DFT results

CsTi4Ge4Te4 (Cmmm) | r2SCAN | B_0: 41 GPa
Nb2Ta2CaNa2O8 (Amm2), carriers: electrons, per-atom: 0.05 | r2SCAN | r2SCAN superconducting T_c for n-type doping of 0.05 electrons/atom: 11.6 K | superconducting T_c from an anisotropic r2SCAN calculation with 0.05 extra electrons/atom: 12.0 K | λ (r2SCAN, electron doping of 0.05 e/atom): 0.96 | ω_log (r2SCAN, electron doping of 0.05 e/atom): 15.7 meV
Gd3Ga5O12 (Ia-3d) | r2SCAN | modulus of rigidity: 87 GPa | modulus of elasticity in tension: 223 GPa; vs observed: shear modulus 88.25 GPa (garnet, single crystal, 298 K, Hill average of single-crystal constants, adiabatic, ultrasonic pulse), Young's modulus 222 GPa (garnet)
InAlO3 (R-3) | G0W0@r2SCAN, with spin-orbit coupling where it matters, averaged at 300 K, over all directions | direction-averaged hole mass from G0W0: 2.31 m₀
LuHfN2 (R-3m) | r2SCAN | atomic volume: 12.3 A^3/atom
Fe8Mn4GeSi3 (R-3m) | r2SCAN+DMFT at 600 K with a fixed double counting | DMFT-calculated visible light transmission (VLT) through a 10 nm metal layer: 16 % | paramagnetic gap from the DMFT optics calculation: 0.0 eV | ratio of DMFT to DFT optical spectral weight up to 0.5 eV: 38 % | DMFT-calculated linear absorption coefficient for 5000 nm light: 17.6 per μm | reflectivity at 5000 nm (DMFT): 76 % | DMFT solar absorptance of a flat surface: 39 %
cesium thallium tin sulfide CsTl3Sn4S6 (R3), (13-41) surface plane | r2SCAN+rVV10 (remark: perhaps lowered by a distortion) | E_surf: 0.24 J/m²
CaAl3C3 (P63/mmc) | r2SCAN, from the optical spectrum | intraband plasma frequency: 2.77 eV